First-principles data

Calculations on monoclinic MnRuRh₂Ga₂ (Cm) with SevenNet-l3i5 (machine-learned potential) yield a bulk modulus of 201 GPa.

With PET-MAD-S 1.6 (machine-learned potential), we obtain for orthorhombic AuCu₂Mg (F222) a bulk modulus of 106 GPa.